First-principles data

isolated slab with 6 metal-atom layers built from bulk P21/c HfO2 in the (001) orientation, 2×1 cell, bare, doped with 1 La for Hf and 1 F for O per 53 Å² cell, dopants in the second cation layer | r²SCAN+rVV10 (remark: not checked against measurements; includes a lasting rearrangement of the host) | dopant-induced mean bond-vector change of cation layer 1 (layers counted from the face near the dopants) 0.55 Å | dopant-induced mean bond-vector change of cation layer 2 (layers counted from the face near the dopants) 0.32 Å | dopant-induced mean bond-vector change of cation layer 3 (layers counted from the face near the dopants) 0.12 Å | dopant-induced mean bond-vector change of cation layer 4 (layers counted from the face near the dopants) 0.05 Å | dopant-induced mean bond-vector change of cation layer 5 (layers counted from the face near the dopants) 0.02 Å | dopant-induced mean bond-vector change of cation layer 6 (layers counted from the face near the dopants) 0.01 Å